Task: estimate the r²SCAN result for N_O in the TiN(001)/a-HfO2/TiN(001) stack (within the amorphous HfO2 layer, d = 8.6 Å from the electrode's outermost plane, interface 1, 3 Hf neighbours, 8.6×10¹³ cm^-2) (remark: one site in one model).
Answer: defect charge state with EF aligned to the electrode Fermi level -1 e, ΔN_Bader of the electrode due to the defect (positive for electrons gained) -0.43, qB(N), the net Bader charge -1.72 e and closest-neighbor bond length of the N atom, to Hf 2 Å

Q: What does HSE give for substitutional La at the Al site in an amorphous Al2O3 stack between TiN(001) electrodes with 5.2 extra O/nm² (within the amorphous Al2O3 layer, d = 8.9 Å from the electrode's outermost plane, interface 2, 4 O neighbours, 8.6×10¹³ cm^-2) (remark: one site in one model; includes another atom's leaving its site)?
A: The defect charge state with EF aligned to the electrode Fermi level is 0.00 e, the ΔN_Bader of the electrode due to the defect (positive for electrons gained) is 0.06, the closest-neighbor bond length of the La atom, to O is 2.19 Å and the qB(La), the net Bader charge is 2.18 e.

Task: estimate the r²SCAN result for a V_O in an a-Al2O3 stack with Mo(110) electrodes on both sides and 6.2 excess O/nm² (within the amorphous Al2O3 layer, d = 6.0 Å from the electrode's outermost plane, interface 1, 3 Al neighbours, 8.9×10¹³ cm^-2) (remark: one site in one model).
Answer: defect charge state with EF aligned to the electrode Fermi level 2 e and minimum Al-Al distance across the vacant site 3.34 Å

Task: estimate the HSE result for V_O in an W(110)/m-HfO2(010)/W(110) stack (within the monoclinic HfO2 layer, d = 6.3 Å from the electrode's outermost plane, interface 1, 3 Hf neighbours, 9.4×10¹³ cm^-2) (remark: one site in one model).
Answer: defect charge state with EF aligned to the electrode Fermi level 1 e, ΔN_Bader of the electrode due to the defect (positive for electrons gained) 0.26 and minimum Hf-Hf distance across the vacant site 3.44 Å

Q: What does LAK give for F_O in the Ru(0001)/a-SiO2/Ru(0001) stack with 1.1 excess O per nm² (within the amorphous SiO2 layer, d = 4.6 Å from the electrode's outermost plane, interface 1, 2 Si neighbours, 10.5×10¹³ cm^-2) (remark: one site in one model)?
A: The defect charge state with EF aligned to the electrode Fermi level is 1 e, the ΔN_Bader of the electrode due to the defect (positive for electrons gained) is 0.58 and the qB(F), the net Bader charge is -0.91 e.

Q: What does LAK give for the O vacancy in Mo(110)/m-HfO2(010)/Mo(110) with Δn_O = +5.6 nm⁻² (within the monoclinic HfO2 layer, d = 6.8 Å from the electrode's outermost plane, interface 1, 4 Hf neighbours, 9.4×10¹³ cm^-2) (remark: one site in one model)?
A: The defect charge state with EF aligned to the electrode Fermi level is 0.00 e and the ΔN_Bader of the electrode due to the defect (positive for electrons gained) is 0.00.

Q: What does r²SCAN give for La substituting for Zr in an orthorhombic Hf0.5Zr0.5O2 capacitor with TiN(111) electrodes and 5.6 additional O atoms per nm² (host: orthorhombic Hf0.5Zr0.5O2, site coordination: 7 O, separation from the outer electrode plane at interface 1: 5.2 Å, density: 6.3×10¹³ cm⁻²) (remark: one site in one model; the oxide holds a little charge at the Fermi level)?
A: The defect charge state with EF aligned to the electrode Fermi level is -1 e.

Q: What does r²SCAN give for N on O's site in a stack of amorphous Al2O3 between Ru(0001) electrodes (8.4 Å from the electrode's outer plane at interface 1, in the amorphous Al2O3, at a site bonded to 3 Al, 10.5×10¹³ per cm²) (remark: one site in one model)?
A: The defect charge state with EF aligned to the electrode Fermi level is -1 e, the ΔN_Bader of the electrode due to the defect (positive for electrons gained) is -0.45, the qB(N), the net Bader charge is -2.45 e and the closest-neighbor bond length of the N atom, to Al is 1.83 Å.

Q: What does r²SCAN give for an O vacancy in a stack of amorphous Ta2O5 between TiN(001) electrodes with 5.2 more O per nm² (6.2 Å from the electrode's outer plane at interface 1, in the amorphous Ta2O5, at a site bonded to 3 Ta, 8.6×10¹³ per cm²) (remark: one site in one model)?
A: The defect charge state with EF aligned to the electrode Fermi level is 2 e, the ΔN_Bader of the electrode due to the defect (positive for electrons gained) is 0.58 and the minimum Ta-Ta distance across the vacant site is 3.83 Å.

Task: estimate the HSE result for O_i in the W(110)/a-SiO2/W(110) stack with 1.8 excess O per nm² (interface 2, 8.6 Å from the electrode's outer plane, in the amorphous SiO2 film, 8.8×10¹³ /cm²) (remark: one site in one model).
Answer: defect charge state with EF aligned to the electrode Fermi level -1 e, ΔN_Bader of the electrode due to the defect (positive for electrons gained) -0.40, closest-neighbor bond length of the O atom, to Si 1.57 Å and qB(O), the net Bader charge -1.62 e

Task: estimate the LAK result for La substituting for Hf in amorphous HfO2 sandwiched between Pt(111) electrodes (within the amorphous HfO2 layer, d = 8.9 Å from the electrode's outermost plane, interface 2, 7 O neighbours, 9.9×10¹³ cm^-2) (remark: one site in one model; run without spin).
Answer: defect charge state with EF aligned to the electrode Fermi level -1 e, ΔN_Bader of the electrode due to the defect (positive for electrons gained) -0.42 and qB(La), the net Bader charge 2.25 e

Task: estimate the HSE result for F on O's site in a stack of monoclinic ZrO2(010) between TiN(001) electrodes with 5.5 more O per nm² (4.6 Å from the electrode's outer plane at interface 1, in the monoclinic ZrO2, at a site bonded to 3 Zr, 9.2×10¹³ per cm²) (remark: one site in one model).
Answer: defect charge state with EF aligned to the electrode Fermi level 1 e, ΔN_Bader of the electrode due to the defect (positive for electrons gained) 0.42, closest-neighbor bond length of the F atom, to Zr 2.17 Å and qB(F), the net Bader charge -0.82 e

Task: estimate the HSE result for an O vacancy in a stack of monoclinic HfO2(001) between TaN(001) electrodes (7.6 Å from the electrode's outer plane at interface 1, in the monoclinic HfO2, at a site bonded to 3 Hf, 7.5×10¹³ per cm²) (remark: one site in one model).
Answer: defect charge state with EF aligned to the electrode Fermi level 0.00 e and minimum Hf-Hf distance across the vacant site 3.21 Å